Calculated properties

| formula | symmetry | system | method | remark | result |
|---|---|---|---|---|---|
| YNbN2S | P-6m2, #187 | (11-20) face, film thickness 3.6 Å | GGA-PBE | - | ionisation energy 6.16 eV |
| ordered Sr0.5Ca0.5TiO3 | Fm-3m, #225 | - | PBEsol+U | - | V/N 11.9 Å3/atom |
| Al3InGa2As6 | P1, #1 | - | LAK | doubtful | electron band mass 0.12 mₑ |
| Os2P2NCl | Pc, #7 | - | PET-OMAD-S (machine-learned potential) | - | formation energy 0.03 eV/atom |